Relaxed structures from a DFT study of B on Si's site at the threading edge (a-type) dislocation in SiC (P63mc)

They can include metastable forms and reference structures, such as a clean host or a free molecule. Learned potentials proposed many of the starting structures, and made any amorphous part.

The defect in the perfect supercell (BC240Si239, charge +1), relaxed in r2SCAN:
480
Lattice="15.3883 -15.992 0 15.3883 15.992 0 0 0 10.0766" pbc="T T T"
Si 16.927 13.34 -0.001
C 13.848 -13.329 1.886
C 16.927 -13.341 1.864
C 12.309 -10.664 1.886
C 15.389 -10.671 1.886
C 18.465 -10.671 1.886
C 7.692 -7.994 1.886
C 10.771 -7.997 1.886
C 13.85 -8.002 1.886
C 16.927 -8.003 1.886
C 20.004 -8.002 1.886
C 6.153 -5.326 1.886
C 9.232 -5.33 1.886
C 12.311 -5.334 1.887
C 15.388 -5.336 1.887
C 18.465 -5.336 1.887
C 21.543 -5.334 1.887
C 24.622 -5.33 1.887
C 4.614 -2.658 1.887
C 7.693 -2.663 1.886
C 10.772 -2.666 1.886
C 13.85 -2.668 1.887
C 16.927 -2.669 1.887
C 20.004 -2.668 1.887
C 23.082 -2.666 1.887
C 26.161 -2.663 1.887
C 0.008 0.006 1.867
C 3.07 0.006 1.866
C 6.152 0.001 1.887
C 9.232 0 1.886
C 12.311 -0.001 1.886
C 15.388 -0.002 1.887
C 18.465 -0.002 1.887
C 21.543 -0.001 1.887
C 24.622 0 1.887
C 27.702 0.001 1.888
C 4.618 2.663 1.885
C 7.696 2.665 1.885
C 10.774 2.665 1.886
C 13.85 2.665 1.886
C 16.927 2.665 1.886
C 20.004 2.666 1.887
C 23.081 2.666 1.887
C 26.158 2.665 1.886
C 6.157 5.328 1.886
C 9.235 5.331 1.886
C 12.312 5.332 1.886
C 15.389 5.333 1.886
C 18.465 5.333 1.886
C 21.542 5.332 1.886
C 24.619 5.331 1.886
C 7.695 7.995 1.886
C 10.774 7.999 1.886
C 13.851 8 1.886
C 16.927 8 1.886
C 20.003 8 1.886
C 12.313 10.666 1.886
C 15.389 10.666 1.886
C 18.465 10.666 1.886
C 13.852 13.334 1.887
C 16.927 13.332 1.886
Si 15.391 -14.216 2.515
Si 13.847 -11.553 2.518
Si 16.927 -11.566 2.516
Si 9.231 -8.883 2.518
Si 12.309 -8.886 2.518
Si 15.389 -8.892 2.518
Si 18.465 -8.892 2.518
Si 21.545 -8.887 2.518
Si 7.692 -6.215 2.518
Si 10.77 -6.219 2.518
Si 13.849 -6.223 2.518
Si 16.927 -6.224 2.518
Si 20.004 -6.223 2.518
Si 23.083 -6.219 2.518
Si 9.232 -3.552 2.518
Si 12.311 -3.555 2.518
Si 15.388 -3.557 2.518
Si 18.465 -3.557 2.518
Si 21.543 -3.555 2.518
Si 24.622 -3.552 2.519
Si 6.152 -3.546 2.518
Si 1.539 -0.877 2.515
Si 4.605 -0.876 2.518
Si 7.691 -0.885 2.519
Si 10.771 -0.888 2.518
Si 13.85 -0.89 2.518
Si 16.927 -0.89 2.518
Si 20.004 -0.89 2.518
Si 23.082 -0.888 2.518
Si 26.162 -0.885 2.52
Si 29.249 -0.876 2.519
Si 3.075 1.776 2.515
Si 6.156 1.779 2.518
Si 9.234 1.778 2.517
Si 12.312 1.777 2.518
Si 15.389 1.777 2.518
Si 18.465 1.777 2.518
Si 21.542 1.777 2.518
Si 24.619 1.778 2.518
Si 27.698 1.779 2.519
Si 4.618 4.439 2.518
Si 7.696 4.442 2.517
Si 10.774 4.443 2.517
Si 13.851 4.443 2.517
Si 16.927 4.443 2.518
Si 20.003 4.443 2.518
Si 23.08 4.443 2.518
Si 26.157 4.442 2.518
Si 9.235 7.109 2.518
Si 12.312 7.11 2.517
Si 15.389 7.11 2.517
Si 18.465 7.111 2.517
Si 21.542 7.11 2.518
Si 10.773 9.777 2.518
Si 13.85 9.778 2.518
Si 16.927 9.778 2.517
Si 20.004 9.778 2.518
Si 12.313 12.446 2.519
Si 15.389 12.446 2.518
Si 18.465 12.446 2.518
C 15.389 -14.215 4.407
C 13.847 -11.553 4.411
C 16.927 -11.57 4.416
C 9.23 -8.884 4.412
C 12.309 -8.888 4.412
C 15.389 -8.895 4.413
C 18.465 -8.895 4.412
C 21.546 -8.888 4.412
C 7.691 -6.216 4.412
C 10.77 -6.221 4.412
C 13.85 -6.226 4.412
C 16.927 -6.228 4.412
C 20.005 -6.226 4.412
C 23.084 -6.22 4.412
C 9.231 -3.553 4.412
C 12.31 -3.557 4.412
C 15.388 -3.56 4.412
C 18.466 -3.56 4.412
C 21.544 -3.557 4.413
C 24.623 -3.553 4.413
C 6.15 -3.547 4.413
C 1.539 -0.883 4.407
C 4.601 -0.876 4.419
C 7.69 -0.886 4.413
C 10.771 -0.89 4.412
C 13.849 -0.892 4.412
C 16.927 -0.892 4.412
C 20.005 -0.892 4.413
C 23.084 -0.889 4.413
C 26.164 -0.886 4.413
C 29.253 -0.876 4.42
C 3.077 1.777 4.406
C 6.157 1.778 4.41
C 9.235 1.777 4.411
C 12.312 1.776 4.412
C 15.389 1.775 4.412
C 18.465 1.775 4.412
C 21.542 1.776 4.412
C 24.62 1.777 4.412
C 27.697 1.778 4.411
C 4.619 4.439 4.41
C 7.697 4.442 4.411
C 10.774 4.442 4.412
C 13.851 4.442 4.412
C 16.927 4.442 4.412
C 20.003 4.442 4.412
C 23.08 4.442 4.412
C 26.157 4.442 4.412
C 9.236 7.108 4.412
C 12.313 7.109 4.412
C 15.389 7.109 4.412
C 18.465 7.109 4.412
C 21.541 7.109 4.412
C 10.775 9.776 4.412
C 13.851 9.776 4.412
C 16.927 9.776 4.411
C 20.003 9.776 4.412
C 12.315 12.445 4.413
C 15.39 12.443 4.411
C 18.464 12.443 4.41
Si 13.852 -13.333 5.037
Si 12.309 -10.666 5.037
Si 15.391 -10.679 5.039
Si 18.464 -10.68 5.039
Si 7.691 -7.994 5.036
Si 10.769 -7.998 5.037
Si 13.849 -8.006 5.037
Si 16.927 -8.008 5.038
Si 20.005 -8.006 5.037
Si 6.151 -5.325 5.036
Si 9.23 -5.33 5.036
Si 12.31 -5.335 5.037
Si 15.388 -5.338 5.037
Si 18.466 -5.338 5.037
Si 21.544 -5.336 5.037
Si 24.624 -5.33 5.037
Si 4.609 -2.655 5.037
Si 7.69 -2.663 5.037
Si 10.77 -2.667 5.037
Si 13.849 -2.67 5.037
Si 16.927 -2.67 5.037
Si 20.005 -2.67 5.037
Si 23.084 -2.667 5.037
Si 26.164 -2.663 5.037
Si 6.146 0.001 5.038
Si 9.23 -0.001 5.037
Si 12.31 -0.002 5.036
Si 15.388 -0.003 5.036
Si 18.466 -0.003 5.037
Si 21.544 -0.002 5.037
Si 24.624 -0.001 5.037
Si 27.709 0.001 5.039
Si 4.614 2.658 5.036
Si 7.695 2.663 5.036
Si 10.773 2.664 5.036
Si 13.85 2.664 5.036
Si 16.927 2.664 5.036
Si 20.004 2.664 5.036
Si 23.081 2.664 5.037
Si 26.159 2.663 5.037
Si 6.157 5.325 5.037
Si 9.236 5.33 5.036
Si 12.313 5.331 5.035
Si 15.389 5.331 5.035
Si 18.465 5.331 5.035
Si 21.541 5.331 5.036
Si 24.618 5.33 5.037
Si 7.697 7.993 5.036
Si 10.775 7.997 5.036
Si 13.851 7.998 5.035
Si 16.927 7.999 5.035
Si 20.003 7.998 5.035
Si 12.315 10.667 5.036
Si 15.39 10.666 5.035
Si 18.464 10.666 5.035
Si 13.857 13.337 5.037
Si 16.927 13.335 5.034
Si 16.927 -13.36 5.074
Si 0.024 0.012 5.075
Si 3.054 0.012 5.075
C 13.848 -13.328 6.921
C 12.31 -10.666 6.925
C 15.395 -10.686 6.925
C 18.459 -10.686 6.925
C 7.691 -7.992 6.925
C 10.771 -7.998 6.925
C 13.852 -8.007 6.925
C 16.927 -8.008 6.926
C 20.002 -8.007 6.925
C 6.15 -5.321 6.924
C 9.232 -5.33 6.925
C 12.312 -5.336 6.925
C 15.389 -5.338 6.925
C 18.465 -5.338 6.925
C 21.543 -5.335 6.925
C 24.623 -5.329 6.925
C 7.691 -2.661 6.925
C 10.771 -2.667 6.925
C 13.85 -2.669 6.925
C 16.927 -2.67 6.925
C 20.004 -2.669 6.925
C 23.083 -2.666 6.925
C 26.163 -2.661 6.925
C 4.604 -2.643 6.924
C 6.136 0.005 6.925
C 9.228 0.001 6.925
C 12.31 -0.001 6.925
C 15.388 -0.002 6.925
C 18.466 -0.002 6.925
C 21.544 -0.001 6.925
C 24.626 0.001 6.926
C 27.718 0.005 6.926
C 4.617 2.663 6.921
C 7.695 2.665 6.924
C 10.773 2.665 6.924
C 13.85 2.666 6.924
C 16.927 2.666 6.925
C 20.004 2.666 6.925
C 23.081 2.666 6.925
C 26.159 2.665 6.925
C 6.156 5.326 6.924
C 9.235 5.331 6.924
C 12.312 5.333 6.924
C 15.389 5.333 6.924
C 18.465 5.333 6.924
C 21.542 5.333 6.925
C 24.619 5.331 6.925
C 7.695 7.994 6.925
C 10.774 8 6.924
C 13.851 8.001 6.924
C 16.927 8.001 6.924
C 20.003 8.001 6.924
C 12.315 10.672 6.925
C 15.39 10.67 6.923
C 18.464 10.67 6.923
C 13.862 13.35 6.925
C 16.927 13.338 6.919
C 16.927 -13.43 6.956
C 0.101 0.066 6.963
C 2.976 0.067 6.962
Si 15.408 -12.49 7.556
Si 18.445 -12.491 7.556
Si 12.312 -12.446 7.557
Si 10.771 -9.776 7.557
Si 13.854 -9.791 7.557
Si 16.927 -9.793 7.557
Si 20 -9.792 7.557
Si 9.231 -7.107 7.556
Si 12.311 -7.115 7.557
Si 15.389 -7.118 7.557
Si 18.465 -7.118 7.557
Si 21.543 -7.115 7.557
Si 4.609 -4.428 7.556
Si 7.692 -4.439 7.556
Si 10.771 -4.444 7.556
Si 13.85 -4.447 7.557
Si 16.927 -4.448 7.557
Si 20.004 -4.447 7.557
Si 23.082 -4.445 7.557
Si 26.162 -4.439 7.556
Si 6.148 -1.771 7.555
Si 9.231 -1.777 7.556
Si 12.31 -1.779 7.556
Si 15.388 -1.78 7.556
Si 18.466 -1.78 7.557
Si 21.544 -1.779 7.557
Si 24.623 -1.777 7.557
Si 27.706 -1.771 7.556
Si 3.054 -1.737 7.556
B 1.538 0.852 7.571
Si 4.572 0.884 7.556
Si 7.683 0.887 7.556
Si 10.769 0.887 7.556
Si 13.849 0.887 7.556
Si 16.927 0.887 7.556
Si 20.005 0.887 7.556
Si 23.085 0.888 7.557
Si 26.171 0.887 7.557
Si 29.282 0.884 7.557
Si 6.153 3.546 7.556
Si 9.234 3.552 7.556
Si 12.312 3.554 7.556
Si 15.389 3.554 7.556
Si 18.465 3.554 7.556
Si 21.542 3.554 7.556
Si 24.62 3.552 7.556
Si 7.695 6.215 7.556
Si 10.774 6.22 7.556
Si 13.851 6.221 7.556
Si 16.927 6.222 7.556
Si 20.003 6.222 7.556
Si 23.08 6.22 7.556
Si 9.234 8.884 7.556
Si 12.314 8.89 7.556
Si 15.389 8.89 7.556
Si 18.465 8.89 7.556
Si 21.54 8.89 7.556
Si 13.857 11.564 7.556
Si 16.927 11.56 7.556
Si 15.411 14.255 7.556
C 1.539 0.88 9.322
C 12.309 -12.44 9.45
C 15.386 -12.447 9.447
C 18.467 -12.447 9.447
C 4.615 -4.434 9.449
C 3.075 -1.773 9.446
C 6.155 -1.773 9.449
C 4.617 0.89 9.448
C 7.694 0.888 9.45
C 10.772 0.889 9.45
C 29.237 0.89 9.448
C 6.156 3.552 9.449
C 9.234 3.554 9.45
C 12.312 3.556 9.45
C 15.389 3.556 9.45
C 7.695 6.218 9.45
C 10.773 6.222 9.45
C 13.85 6.223 9.45
C 16.927 6.224 9.45
C 20.004 6.223 9.45
C 12.312 8.89 9.45
C 15.389 8.891 9.449
C 18.465 8.891 9.449
C 21.542 8.89 9.45
C 13.851 11.558 9.45
C 16.927 11.558 9.448
C 15.391 14.219 9.446
C 10.771 -9.774 9.45
C 13.851 -9.78 9.451
C 16.927 -9.781 9.45
C 20.003 -9.78 9.45
C 9.233 -7.107 9.45
C 12.312 -7.111 9.45
C 15.389 -7.113 9.451
C 18.465 -7.113 9.451
C 21.542 -7.111 9.45
C 7.694 -4.439 9.45
C 10.773 -4.443 9.45
C 13.85 -4.445 9.451
C 16.927 -4.446 9.451
C 20.004 -4.445 9.451
C 23.081 -4.443 9.451
C 26.16 -4.439 9.45
C 9.234 -1.777 9.45
C 12.312 -1.778 9.45
C 15.389 -1.778 9.451
C 18.465 -1.778 9.451
C 21.542 -1.778 9.451
C 24.62 -1.776 9.451
C 27.699 -1.773 9.45
C 13.85 0.889 9.45
C 16.927 0.889 9.45
C 20.004 0.889 9.451
C 23.082 0.889 9.451
C 26.16 0.888 9.451
C 18.465 3.556 9.45
C 21.542 3.556 9.45
C 24.62 3.554 9.45
C 23.081 6.222 9.45
C 9.233 8.885 9.45
Si 16.927 -13.357 10.038
Si 0.022 0.023 10.041
Si 3.055 0.022 10.041
Si 13.85 -13.328 10.075
Si 12.31 -10.664 10.075
Si 15.39 -10.672 10.074
Si 18.463 -10.672 10.073
Si 7.693 -7.992 10.075
Si 10.772 -7.996 10.075
Si 13.851 -8.001 10.075
Si 16.927 -8.003 10.074
Si 20.003 -8.001 10.074
Si 6.155 -5.323 10.075
Si 9.233 -5.329 10.075
Si 12.312 -5.332 10.075
Si 15.389 -5.334 10.075
Si 18.465 -5.334 10.075
Si 21.542 -5.333 10.075
Si 24.621 -5.329 10.075
Si 4.614 -2.652 10.075
Si 7.694 -2.661 10.075
Si 10.773 -2.665 10.075
Si 13.85 -2.666 10.075
Si 16.927 -2.667 10.075
Si 20.004 -2.666 10.075
Si 23.081 -2.665 10.075
Si 26.16 -2.661 10.075
Si 6.151 0.005 10.074
Si 9.232 0.002 10.074
Si 12.311 0 10.074
Si 15.388 0 10.075
Si 18.465 0 10.075
Si 21.543 0.001 10.075
Si 24.621 0.002 10.075
Si 27.703 0.005 10.075
Si 4.615 2.664 10.074
Si 7.695 2.666 10.074
Si 10.773 2.666 10.074
Si 13.85 2.667 10.074
Si 16.927 2.667 10.075
Si 20.004 2.667 10.075
Si 23.081 2.667 10.075
Si 26.159 2.666 10.075
Si 6.155 5.328 10.074
Si 9.234 5.332 10.074
Si 12.312 5.334 10.074
Si 15.389 5.334 10.075
Si 18.465 5.334 10.075
Si 21.542 5.334 10.075
Si 24.62 5.332 10.075
Si 7.694 7.995 10.075
Si 10.772 8 10.075
Si 13.85 8.002 10.075
Si 16.927 8.002 10.075
Si 20.004 8.002 10.075
Si 12.311 10.669 10.075
Si 15.388 10.671 10.075
Si 18.466 10.671 10.075
Si 13.852 13.34 10.075

The defect in the perfect supercell (BC240Si239, charge -1), relaxed in r2SCAN:
480
Lattice="15.3883 -15.992 0 15.3883 15.992 0 0 0 10.0766" pbc="T T T"
C 13.851 -13.329 1.887
C 16.927 -13.337 1.869
C 12.312 -10.663 1.887
C 15.391 -10.667 1.888
C 18.464 -10.667 1.888
C 7.694 -7.996 1.887
C 10.772 -7.997 1.887
C 13.851 -8 1.887
C 16.927 -8 1.887
C 20.004 -8 1.887
C 6.153 -5.329 1.887
C 9.232 -5.331 1.887
C 12.31 -5.333 1.887
C 15.388 -5.333 1.887
C 18.466 -5.333 1.887
C 21.544 -5.333 1.887
C 24.622 -5.331 1.887
C 4.613 -2.662 1.888
C 7.691 -2.665 1.887
C 10.77 -2.667 1.887
C 13.849 -2.667 1.887
C 16.927 -2.667 1.887
C 20.006 -2.667 1.887
C 23.084 -2.666 1.887
C 26.163 -2.665 1.887
C 0.008 0.004 1.869
C 3.069 0.003 1.869
C 6.149 0 1.888
C 9.229 -0.001 1.887
C 12.309 -0.001 1.887
C 15.388 -0.002 1.887
C 18.466 -0.002 1.887
C 21.546 -0.001 1.887
C 24.625 -0.001 1.887
C 27.705 0 1.888
C 4.614 2.663 1.887
C 7.692 2.664 1.887
C 10.77 2.664 1.887
C 13.849 2.664 1.887
C 16.927 2.664 1.887
C 20.005 2.664 1.887
C 23.084 2.664 1.887
C 26.162 2.664 1.887
C 6.154 5.329 1.887
C 9.232 5.33 1.887
C 12.31 5.33 1.887
C 15.388 5.33 1.887
C 18.466 5.33 1.887
C 21.544 5.33 1.887
C 24.622 5.33 1.887
C 7.694 7.995 1.887
C 10.772 7.996 1.887
C 13.85 7.996 1.887
C 16.927 7.996 1.887
C 20.005 7.996 1.887
C 12.312 10.663 1.887
C 15.389 10.662 1.887
C 18.465 10.662 1.887
C 13.853 13.33 1.888
C 16.927 13.328 1.887
Si 15.396 -14.221 2.517
Si 13.853 -11.556 2.519
Si 16.927 -11.571 2.519
Si 9.233 -8.885 2.518
Si 12.312 -8.889 2.518
Si 15.39 -8.894 2.519
Si 18.464 -8.894 2.519
Si 21.542 -8.889 2.518
Si 7.691 -6.217 2.518
Si 10.77 -6.221 2.518
Si 13.85 -6.224 2.518
Si 16.927 -6.225 2.518
Si 20.005 -6.224 2.518
Si 23.084 -6.221 2.518
Si 9.228 -3.553 2.518
Si 12.308 -3.556 2.518
Si 15.388 -3.557 2.518
Si 18.467 -3.557 2.518
Si 21.546 -3.556 2.518
Si 24.626 -3.553 2.518
Si 6.148 -3.549 2.519
Si 1.539 -0.88 2.517
Si 4.599 -0.88 2.519
Si 7.684 -0.887 2.519
Si 10.767 -0.889 2.518
Si 13.847 -0.89 2.518
Si 16.927 -0.891 2.518
Si 20.007 -0.89 2.518
Si 23.088 -0.889 2.518
Si 26.17 -0.887 2.519
Si 29.255 -0.88 2.519
Si 3.07 1.771 2.517
Si 6.148 1.776 2.519
Si 9.228 1.776 2.518
Si 12.308 1.776 2.518
Si 15.387 1.776 2.518
Si 18.467 1.776 2.518
Si 21.546 1.776 2.518
Si 24.626 1.776 2.518
Si 27.706 1.776 2.519
Si 4.613 4.436 2.519
Si 7.691 4.44 2.518
Si 10.77 4.441 2.518
Si 13.848 4.442 2.518
Si 16.927 4.442 2.518
Si 20.006 4.442 2.518
Si 23.084 4.441 2.518
Si 26.163 4.44 2.518
Si 9.233 7.107 2.518
Si 12.311 7.108 2.518
Si 15.388 7.108 2.518
Si 18.466 7.108 2.518
Si 21.543 7.108 2.518
Si 10.775 9.775 2.518
Si 13.851 9.775 2.518
Si 16.927 9.776 2.518
Si 20.003 9.775 2.518
Si 12.318 12.443 2.519
Si 15.391 12.443 2.519
Si 18.463 12.443 2.519
C 15.391 -14.217 4.41
C 13.85 -11.553 4.412
C 16.927 -11.569 4.42
C 9.232 -8.885 4.413
C 12.31 -8.887 4.413
C 15.389 -8.892 4.414
C 18.465 -8.892 4.414
C 21.544 -8.887 4.413
C 7.691 -6.218 4.413
C 10.77 -6.22 4.413
C 13.849 -6.223 4.413
C 16.927 -6.223 4.413
C 20.005 -6.223 4.413
C 23.084 -6.22 4.413
C 6.15 -3.551 4.414
C 9.23 -3.554 4.413
C 12.309 -3.556 4.413
C 15.388 -3.556 4.413
C 18.466 -3.556 4.413
C 21.545 -3.556 4.413
C 24.625 -3.554 4.413
C 1.539 -0.887 4.41
C 4.6 -0.881 4.42
C 7.687 -0.888 4.414
C 10.768 -0.889 4.413
C 13.848 -0.89 4.413
C 16.927 -0.89 4.413
C 20.006 -0.89 4.413
C 23.086 -0.889 4.413
C 26.167 -0.887 4.414
C 29.254 -0.88 4.42
C 3.075 1.774 4.41
C 6.153 1.776 4.412
C 9.231 1.776 4.413
C 12.309 1.776 4.413
C 15.388 1.775 4.413
C 18.466 1.776 4.413
C 21.545 1.776 4.413
C 24.623 1.776 4.413
C 27.701 1.776 4.412
C 4.616 4.439 4.412
C 7.694 4.441 4.413
C 10.771 4.441 4.413
C 13.849 4.441 4.413
C 16.927 4.441 4.413
C 20.005 4.441 4.413
C 23.083 4.441 4.413
C 26.161 4.441 4.413
C 9.234 7.107 4.413
C 12.311 7.107 4.413
C 15.388 7.107 4.413
C 18.466 7.107 4.413
C 21.543 7.107 4.413
C 10.774 9.774 4.413
C 13.851 9.773 4.413
C 16.927 9.772 4.413
C 20.003 9.773 4.413
C 12.316 12.441 4.414
C 15.39 12.438 4.412
C 18.464 12.438 4.412
Si 13.859 -13.333 5.038
Si 12.315 -10.666 5.037
Si 15.394 -10.676 5.04
Si 18.46 -10.676 5.04
Si 7.694 -7.995 5.037
Si 10.773 -7.998 5.037
Si 13.852 -8.004 5.037
Si 16.927 -8.004 5.037
Si 20.002 -8.004 5.037
Si 6.151 -5.326 5.037
Si 9.231 -5.33 5.037
Si 12.31 -5.334 5.037
Si 15.388 -5.336 5.037
Si 18.466 -5.336 5.037
Si 21.544 -5.334 5.037
Si 24.623 -5.33 5.037
Si 4.608 -2.655 5.04
Si 7.687 -2.663 5.037
Si 10.768 -2.667 5.037
Si 13.848 -2.668 5.036
Si 16.927 -2.668 5.036
Si 20.006 -2.668 5.036
Si 23.086 -2.666 5.037
Si 26.167 -2.663 5.037
Si 6.14 0 5.04
Si 9.225 -0.001 5.037
Si 12.307 -0.002 5.037
Si 15.387 -0.002 5.036
Si 18.467 -0.002 5.036
Si 21.547 -0.002 5.037
Si 24.629 -0.001 5.037
Si 27.714 0 5.04
Si 4.607 2.659 5.038
Si 7.688 2.663 5.037
Si 10.768 2.664 5.037
Si 13.848 2.664 5.036
Si 16.927 2.664 5.036
Si 20.006 2.664 5.036
Si 23.086 2.664 5.036
Si 26.167 2.663 5.037
Si 6.151 5.325 5.037
Si 9.23 5.329 5.037
Si 12.309 5.33 5.036
Si 15.388 5.331 5.036
Si 18.466 5.331 5.036
Si 21.545 5.33 5.036
Si 24.624 5.329 5.037
Si 7.693 7.994 5.037
Si 10.772 7.997 5.037
Si 13.85 7.998 5.037
Si 16.927 7.998 5.037
Si 20.004 7.998 5.037
Si 12.314 10.666 5.037
Si 15.39 10.667 5.037
Si 18.465 10.667 5.037
Si 13.858 13.338 5.04
Si 16.927 13.336 5.038
Si 16.927 -13.356 5.08
Si 0.025 0.013 5.08
Si 3.053 0.013 5.08
C 13.852 -13.329 6.923
C 12.312 -10.665 6.925
C 15.396 -10.684 6.927
C 18.458 -10.684 6.927
C 7.693 -7.995 6.926
C 10.772 -7.998 6.925
C 13.852 -8.005 6.926
C 16.927 -8.004 6.926
C 20.002 -8.005 6.926
C 6.15 -5.326 6.926
C 9.231 -5.331 6.926
C 12.31 -5.334 6.926
C 15.388 -5.335 6.926
C 18.466 -5.335 6.926
C 21.544 -5.334 6.926
C 24.623 -5.331 6.926
C 4.602 -2.65 6.927
C 7.688 -2.663 6.926
C 10.769 -2.667 6.926
C 13.848 -2.667 6.926
C 16.927 -2.668 6.925
C 20.006 -2.667 6.926
C 23.085 -2.666 6.926
C 26.166 -2.663 6.926
C 6.133 0.003 6.927
C 9.224 0 6.926
C 12.307 -0.001 6.926
C 15.387 -0.002 6.925
C 18.467 -0.002 6.925
C 21.547 -0.001 6.926
C 24.63 0 6.926
C 27.721 0.003 6.927
C 4.614 2.663 6.923
C 7.691 2.664 6.926
C 10.77 2.664 6.925
C 13.848 2.664 6.925
C 16.927 2.664 6.925
C 20.006 2.664 6.925
C 23.085 2.664 6.925
C 26.164 2.664 6.925
C 6.153 5.327 6.925
C 9.232 5.329 6.926
C 12.31 5.33 6.925
C 15.388 5.33 6.925
C 18.466 5.33 6.925
C 21.544 5.33 6.925
C 24.622 5.33 6.925
C 7.694 7.994 6.926
C 10.773 7.997 6.926
C 13.85 7.996 6.925
C 16.927 7.996 6.925
C 20.004 7.996 6.925
C 12.316 10.666 6.926
C 15.39 10.663 6.926
C 18.464 10.663 6.926
C 13.864 13.342 6.927
C 16.927 13.328 6.923
C 16.927 -13.442 6.964
C 0.099 0.055 6.964
C 2.979 0.055 6.964
Si 15.417 -12.486 7.553
Si 18.437 -12.486 7.553
Si 12.322 -12.446 7.556
Si 10.776 -9.777 7.556
Si 13.86 -9.79 7.556
Si 16.927 -9.79 7.555
Si 19.995 -9.79 7.556
Si 9.233 -7.108 7.556
Si 12.313 -7.114 7.556
Si 15.39 -7.116 7.556
Si 18.465 -7.116 7.556
Si 21.541 -7.114 7.556
Si 4.608 -4.427 7.556
Si 7.689 -4.439 7.556
Si 10.77 -4.444 7.556
Si 13.849 -4.446 7.556
Si 16.927 -4.447 7.556
Si 20.005 -4.446 7.556
Si 23.084 -4.444 7.556
Si 26.165 -4.439 7.556
Si 6.141 -1.77 7.555
Si 9.226 -1.777 7.556
Si 12.307 -1.779 7.556
Si 15.387 -1.78 7.556
Si 18.467 -1.78 7.556
Si 21.547 -1.779 7.556
Si 24.628 -1.777 7.556
Si 27.713 -1.77 7.555
Si 3.051 -1.73 7.553
B 1.539 0.887 7.553
Si 4.561 0.886 7.553
Si 7.675 0.886 7.556
Si 10.764 0.887 7.556
Si 13.846 0.887 7.556
Si 16.927 0.887 7.556
Si 20.008 0.887 7.556
Si 23.09 0.887 7.556
Si 26.179 0.887 7.556
Si 29.293 0.886 7.553
Si 6.144 3.546 7.556
Si 9.227 3.551 7.556
Si 12.308 3.553 7.556
Si 15.387 3.553 7.556
Si 18.467 3.553 7.556
Si 21.547 3.553 7.556
Si 24.627 3.551 7.556
Si 7.689 6.215 7.556
Si 10.77 6.219 7.556
Si 13.848 6.22 7.556
Si 16.927 6.221 7.556
Si 20.006 6.22 7.556
Si 23.084 6.219 7.556
Si 9.233 8.884 7.556
Si 12.313 8.889 7.556
Si 15.389 8.889 7.556
Si 18.465 8.889 7.556
Si 21.542 8.889 7.556
Si 13.858 11.565 7.556
Si 16.927 11.562 7.556
Si 15.415 14.262 7.553
C 1.539 0.888 9.336
C 15.388 -12.443 9.449
C 18.466 -12.443 9.449
C 3.074 -1.776 9.449
C 4.612 0.89 9.449
C 29.242 0.89 9.449
C 15.392 14.216 9.449
C 12.313 -12.44 9.451
C 10.773 -9.775 9.451
C 13.852 -9.777 9.451
C 16.927 -9.777 9.451
C 20.002 -9.777 9.451
C 9.233 -7.108 9.451
C 12.312 -7.11 9.451
C 15.389 -7.111 9.451
C 18.465 -7.111 9.451
C 21.543 -7.11 9.451
C 4.614 -4.439 9.452
C 7.692 -4.442 9.451
C 10.771 -4.444 9.451
C 13.849 -4.444 9.451
C 16.927 -4.445 9.451
C 20.005 -4.444 9.451
C 23.083 -4.444 9.451
C 26.162 -4.442 9.451
C 6.152 -1.776 9.451
C 9.23 -1.778 9.451
C 12.309 -1.779 9.451
C 15.388 -1.779 9.451
C 18.466 -1.779 9.451
C 21.545 -1.779 9.451
C 24.624 -1.778 9.451
C 27.703 -1.776 9.451
C 7.689 0.887 9.452
C 10.769 0.887 9.451
C 13.848 0.887 9.451
C 16.927 0.887 9.451
C 20.006 0.887 9.451
C 23.085 0.887 9.451
C 26.165 0.887 9.451
C 6.153 3.552 9.451
C 9.231 3.552 9.451
C 12.309 3.552 9.451
C 15.388 3.553 9.451
C 18.466 3.553 9.451
C 21.545 3.553 9.451
C 24.623 3.552 9.451
C 7.693 6.218 9.451
C 10.771 6.219 9.451
C 13.849 6.219 9.451
C 16.927 6.219 9.451
C 20.005 6.219 9.451
C 23.083 6.219 9.451
C 9.233 8.884 9.451
C 12.311 8.885 9.451
C 15.388 8.885 9.451
C 18.466 8.885 9.451
C 21.543 8.885 9.451
C 13.851 11.553 9.452
C 16.927 11.551 9.451
Si 16.927 -13.363 10.037
Si 0.031 0.017 10.037
Si 3.046 0.017 10.038
Si 13.858 -13.332 10.073
Si 12.314 -10.666 10.074
Si 15.392 -10.676 10.073
Si 18.463 -10.676 10.073
Si 7.693 -7.995 10.074
Si 10.772 -7.999 10.074
Si 13.851 -8.003 10.074
Si 16.927 -8.005 10.074
Si 20.003 -8.003 10.074
Si 6.151 -5.327 10.074
Si 9.23 -5.33 10.075
Si 12.31 -5.334 10.075
Si 15.388 -5.336 10.075
Si 18.466 -5.336 10.075
Si 21.544 -5.334 10.075
Si 24.624 -5.33 10.075
Si 4.606 -2.656 10.073
Si 7.687 -2.663 10.075
Si 10.768 -2.666 10.075
Si 13.848 -2.668 10.075
Si 16.927 -2.668 10.075
Si 20.006 -2.668 10.075
Si 23.086 -2.666 10.075
Si 26.167 -2.663 10.075
Si 6.141 0.003 10.073
Si 9.225 0 10.074
Si 12.307 -0.001 10.075
Si 15.387 -0.002 10.074
Si 18.467 -0.002 10.074
Si 21.547 -0.001 10.074
Si 24.629 0 10.074
Si 27.713 0.003 10.073
Si 4.608 2.66 10.073
Si 7.688 2.663 10.074
Si 10.768 2.664 10.075
Si 13.848 2.664 10.074
Si 16.927 2.664 10.074
Si 20.006 2.664 10.074
Si 23.086 2.664 10.074
Si 26.166 2.663 10.074
Si 6.152 5.325 10.074
Si 9.23 5.329 10.074
Si 12.309 5.33 10.074
Si 15.388 5.331 10.074
Si 18.466 5.331 10.074
Si 21.545 5.33 10.074
Si 24.624 5.329 10.074
Si 7.694 7.993 10.075
Si 10.772 7.997 10.074
Si 13.85 7.998 10.074
Si 16.927 7.998 10.074
Si 20.004 7.998 10.074
Si 12.315 10.665 10.074
Si 15.39 10.666 10.074
Si 18.464 10.666 10.074
Si 13.86 13.336 10.073
Si 16.927 13.335 10.073
